First-principles data

r2SCAN-D4//ωB97X-D3(BJ) run on metathesis reaction HfCl4 + GeH4 → HfHCl3 + GeH3Cl in the gas phase (remark: not checked against measurements) finished: 298 K activation enthalpy for the singlet channel measured from the separated-reactant asymptote = 140.9 kJ/mol
PBE0-D3(BJ)//ωB97X-D3(BJ) run on gas-phase reaction WCl5 + Si(NH2)(OSiH3)3 → W(NHSi(OSiH3)3)Cl4 + HCl, second reactant: a molecular model of an amino group on oxide; surface modeled: silicon oxynitride (remark: not checked against measurements; strong spin-orbit coupling is left out) finished: ΔH‡(298 K) relative to separated reactants on the doublet surface = -7.5 kJ/mol
PW6B95-D3(BJ)//ωB97X-D3(BJ) run on metathesis reaction RuHCl(CO)3 + SiH4 → RuH2(CO)3 + SiH3Cl in the gas phase (remark: not checked against measurements; the saddle lies below the separated products) finished: 298 K activation enthalpy for the singlet channel measured from the separated-reactant asymptote = 5.3 kJ/mol
PW6B95-D3(BJ)//ωB97X-D3(BJ) run on the gas-phase protolysis AlH(CH3)2 + CH3C(O)OH → AlH(CH3C(O)O)(CH3) + CH4 (remark: the same calculation in ωB97M-V missed its lab check on activation energies) finished: 298 K activation enthalpy for the singlet channel measured from the separated-reactant asymptote = -82.4 kJ/mol
ωB97M-V//ωB97X-D3(BJ) run on gas-phase formation of Ta(CH3O)4Cl and HCl from Ta(CH3O)3Cl2 and CH3OH by protonolysis (remark: this method missed its lab check on activation energies; the saddle lies below the separated products) finished: 298 K activation enthalpy for the singlet channel measured from the separated-reactant asymptote = -7.9 kJ/mol
ωB97M-V//ωB97X-D3(BJ) run on gas-phase protolysis MoH2(EtCp)2 + HI → MoH2(EtCp)I + EtCpH, EtCpH: 1-ethylcyclopentadiene (remark: this method missed its lab check on activation energies) finished: 298 K activation enthalpy for the singlet channel measured from the separated-reactant asymptote = 179.2 kJ/mol
CCSD(T)//ωB97X-D3(BJ) run on metathesis reaction VOCl3 + SiH2I2 → VOCl2I + SiH2ClI in the gas phase (remark: not checked against measurements; its basis overbinds saddles with such heavy atoms, so the barrier is probably too low) finished: 298 K activation enthalpy for the singlet channel measured from the separated-reactant asymptote = 90.7 kJ/mol
PBE0-D3(BJ)//ωB97X-D3(BJ) run on gas-phase reaction of AlH(CH3)2 with (CH3)3CNH2 giving AlH((CH3)3CNH)(CH3) and CH4 (remark: the same calculation in ωB97M-V missed its lab check on activation energies) finished: 298 K activation enthalpy for the singlet channel measured from the separated-reactant asymptote = -1.6 kJ/mol